First-principles data

Interstitial Ni in beta-Ga2O3 (space group C2/m) (charge +2, 2 unpaired electrons) was studied in r²SCAN, where its d$_{NN}$(Ni–O) equals 1.91 Å, its radial force constant of the shortest Ni–O pair equals 10.1 eV/Å², its nickel–oxygen separation for the 2nd to 3rd closest neighbouring oxygen atoms equals 1.99 Å, its Ni–O stretching force constant for the 2nd to 3rd nearest O atoms equals 6.3 eV/Å², its d(Ni–O) for the 4th–5th nearest O atoms equals 2.09 Å and its radial spring constant between nickel and the 4th to 5th closest oxygen atoms equals 3.1 eV/Å².